{"formula": "YLa3O6", "sg": "P-6m2", "xc": "RS-DDH", "computed widest band gap in the vicinity of the Fermi level [eV]": 3.975, "computed energy separation between the highest filled and lowest empty states [eV]": 3.975}
{"formula": "Hf4O(010)", "sg": "Fdd2", "case": "13.9 Å film", "xc": "r2SCAN+rVV10", "electron work function [eV]": 3.53}
{"formula": "RuNiSi", "sg": "P3m1", "case": "Co substituting for Ni (next to 3 Ni, 6 Ru and 5 Si), 1 in 12", "xc": "PET-OMat-S (machine-learned potential)", "substitution energy E_sub [eV]": 0.04}
{"formula": "Ga3Al2As2Sb3", "sg": "I-4m2", "xc": "PBEsol", "VRH shear modulus G [GPa]": 33.55, "VRH Young's modulus [GPa]": 84.54, "C11 [GPa]": 110.5, "C12 [GPa]": 23.10, "C13 [GPa]": 43.04}
{"formula": "Al2Nb2Ti3C3", "sg": "R-3m", "xc": "WC", "density of states within about 0.4 eV of the Fermi energy [states/eV per atom]": 0.361}
{"formula": "Zn4Hg4SeSTe6", "sg": "Cm", "xc": "Stillinger-Weber (force field)", "VRH shear modulus G [GPa]": 18.30, "VRH Young's modulus [GPa]": 48.99, "Γ-point frequency of the computational cell's topmost phonon branch [cm^-1]": 390.4, "mixing energy relative to Zn2Hg2STe3 and Zn2Hg2SeTe3 in the R3m structure [meV/atom]": -0.267, "νH": 0.339, "longitudinal sound velocity vl (polycrystalline) [km s⁻¹]": 3.292}
{"formula": "ordered Mg0.5Hg0.5S", "case": "thin film exposing the (010) face, about 9 Å thick (on the ordered crystal's own axes)", "xc": "PBEsol", "cell length a [angstrom]": 7.041, "lattice constant b [angstrom]": 7.097, "average nearest-neighbor distance ⟨dNN⟩ [angstrom]": 2.416, "out-of-plane distance between the outermost atoms [angstrom]": 8.009}
{"formula": "HfZrCTe", "sg": "P63mc", "case": "P substituting for Te, 1 in 8", "xc": "BEEF-vdW", "density of states within about 0.4 eV of the Fermi energy [states/eV per atom]": 0.235}